Computed values

Crystal & System & Method & Remark & Result \\
\hline
amorphous In2O3 (a-In2O3) & O atom (bonded to 3 In; 1.80 Å from the defect) at interstitial H (charge +1; as a hydroxyl; nearest metals In at 2.6 Å, In at 2.6 Å, In at 2.9 Å, In at 3.0 Å and In at 3.2 Å) & r2SCAN & such values missed their lab check; a learned potential made the glass; the sign means little, as η is near 1 & electric quadrupole coupling constant C_Q of the O-17 nucleus 2.50 MHz; quadrupolar asymmetry parameter ηQ 0.99 \\
gas-phase electron-impact dissociative ionization Sb(CF3)Cl2 + e⁻ → Cl⁺ + Sb(CF3)Cl + 2e⁻ & - & B2GP-PLYP-D3(BJ)//ωB97X-D3(BJ) & not checked against measurements & thermochemical threshold at 0 K 16.19 eV \\